First-principles data

Compound; Symmetry; System; Theory; Surface energy per unit area [J/m2]
ordered Mg0.5Hg0.25Zn0.25Se; I-42m, no. 121; (102) slab; r2SCAN+rVV10; 0.53
Sr4Bi3 intermetallic; I-43d, no. 220; (110) slab; r2SCAN+rVV10; 0.70